DFT-r2SCAN gives the Vac_Zr–Ta_Hf center in HfZrO4 (space group Pc) (-3 charge state, polar o-phase, Hf and Zr ordered on alternate (001) planes) (remark: such values missed their lab check, which had only other elements) a defect-induced change in the 3d binding energy of one zirconium atom 3.0 Å from the center of the defect (initial-state model, relative to the perfect crystal) of -0.61 eV, a defect-induced change in the 3d binding energy of one zirconium atom 3.3 Å from the center of the defect (initial-state model, relative to the perfect crystal) of -0.72 eV, a defect-induced change in the 4f binding energy of one hafnium atom 3.8 Å from the center of the defect (initial-state model, relative to the perfect crystal) of -0.49 eV and a defect-induced change in the 4f binding energy of one hafnium atom 4.7 Å from the center of the defect (initial-state model, relative to the perfect crystal) of -0.57 eV.